First-principles data

DFT (LDA) run on ordered In0.375Ga0.625P0.25As0.75 (P1, #1), neutral As on the P site (site 1 of 2), 32-atom cell finished: calculated gap between filled and empty levels = 0.091 eV
vdW-DF2 run on ordered In0.5Ga0.5As (Pmm2, #25) finished: calculated gap between filled and empty levels = 0.016 eV